Simulation summary

tetragonal Nb$_{2}$Te (P4/nmm) by r2SCAN+rVV10 → reflectance trough wavelength 480 nm, dip reflectivity R$_{dip}$ 45 %
orthorhombic Ti$_{3}$FeIr$_{2}$Ga$_{2}$Al (Amm2) by r2SCAN → elastic constant C$_{11}$ 273 GPa, elastic constant C$_{12}$ 99.1 GPa, elastic constant C$_{13}$ 107 GPa, elastic constant C$_{22}$ 313 GPa, elastic constant C$_{23}$ 143 GPa, elastic constant C$_{33}$ 315 GPa
MnPdTe3 (Pm) by r2SCAN+rVV10 → magnetic moment at the Mn site 3.86 μB, magnetic moment at the Pd site -0.10 μB
tetragonal CeW$_{2}$Si$_{2}$C (P4/mmm) by r2SCAN → interband contribution to ε$_{2}$ at 0.5 eV 77, interband contribution to ε$_{2}$ at 0.75 eV 47, interband contribution to ε$_{2}$ at 1 eV 35, interband contribution to ε$_{2}$ at 1.25 eV 27, interband contribution to ε$_{2}$ at 1.5 eV 23, interband contribution to ε$_{2}$ at 2 eV 21
tetragonal Y$_{3}$VPt$_{12}$ (P4/mmm) by r2SCAN → total DOS at the Fermi energy calculated with SOC 0.68 per eV per atom, E$_{coh}$ (SOC) 5.79 eV per atom
monoclinic C$_{12}$H$_{8}$Cu$_{2}$N$_{4}$S$_{3}$ (P2/c) by r2SCAN+rVV10 → average QTAIM charge of Cu 0.69 e, average QTAIM charge of C 0.24 e, average QTAIM charge of N -1.36 e, average QTAIM charge of H 0.09 e, average QTAIM charge of S 0.16 e
tetragonal Mg$_{3}$Rh$_{4}$Ge (I4/mmm) by r2SCAN → average QTAIM charge of Mg 1.59 e, average QTAIM charge of Rh -1.26 e, average QTAIM charge of Ge 0.25 e
monoclinic C$_{12}$H$_{12}$Cu$_{2}$O$_{4}$S$_{4}$ (P2$_{1}$/c) by r2SCAN+rVV10 → E$_{form}$ -0.22 eV per atom
tetragonal Y$_{2}$AuGa$_{8}$ (P4/mmm) by r2SCAN → plasma frequency ω$_{p}$ 5.12 eV, root-mean-square Fermi velocity 7.63 ×10⁵ m/s, resistivity–mean free path product (ρλ) 15.2 ×10⁻¹⁶ Ω m², smallest intraband plasma frequency 3.87 eV, largest principal value of ω$_{p}$ 5.64 eV, figure of merit ρλ along the optimal transport axis 12.9 ×10⁻¹⁶ Ω m²
MgZr3N (C2/m) by r2SCAN → average volume of magnesium atoms by Bader partitioning 10.0 Å3, average volume of zirconium atoms by Bader partitioning 23.5 Å3, average volume of nitrogen atoms by Bader partitioning 12.7 Å3
monoclinic Ga$_{2}$AlCrS$_{6}$ (C2/c) by r2SCAN → electron mass 27° off the ab-plane normal 3.3 m0, effective mass of electrons in the [10$\bar{1}$] direction 4.4 m0, electron effective mass along the b axis 6.9 m0
Fe3Co2Ir (Cmmm) by r2SCAN → per-atom electron population of the occupied Fe(3d) states 6.6, band center ε_3d − E$_{F}$ of occupied Fe states -3.78 eV, per-atom electron population of the occupied Co(3d) states 7.8, band center ε_3d − E$_{F}$ of occupied Co states -3.06 eV, per-atom electron population of the occupied Ir(5d) states 8.2, band center ε_5d − E$_{F}$ of occupied Ir states -3.66 eV
monoclinic CuMnFeTe$_{3}$ (P2$_{1}$/m) by r2SCAN+rVV10 → magnetic moment per atom 0.11 μ_B/atom
Ni4Au3 (I4/mmm) by r2SCAN → E$_{form}$ 0.10 eV per atom
triclinic C$_{20}$H$_{20}$F$_{6}$O$_{4}$PS$_{12}$ (P$\bar{1}$) by r2SCAN+rVV10 → per-atom electron population of the occupied O(2p) states 4.2, band center ε_2p − E$_{F}$ of occupied O states -5.29 eV, per-atom electron population of the occupied S(3p) states 3.8, band center ε_3p − E$_{F}$ of occupied S states -4.59 eV, per-atom electron population of the occupied F(2p) states 5.4, band center ε_2p − E$_{F}$ of occupied F states -6.20 eV
monoclinic RaGa$_{2}$Br$_{8}$ (C2/m) by r2SCAN+rVV10 → conduction-band effective mass 7° off the bc-plane normal 0.32 m0, electron effective mass along the b axis 0.40 m0, electron effective mass m$_{e}$* at 7° from c 0.49 m0